Computed values

* K2EuPt2 in P-3m1: PBE formation enthalpy -0.29 eV atom⁻¹
* AlAs (thickness 1 um, dopant conc. 1E+15 cm-3): PBEsol ΔE vs. binaries 0.0 meV per atom
* LaRh3B2 in P6/mmm, (10-11) surface: r²SCAN+rVV10 surface energy 1.80 J/m^2
* 10^19 cm⁻³ Be-doped GaSb from growth at 500 °C and anion share 0.6: HSE (33% exact exchange) defect energies in mass action decimal logarithm of the hole number density per cubic centimetre 19.00, log10 of the compensating charge density in e/cm³ 12.41, chemical-potential supersaturation -0.226 eV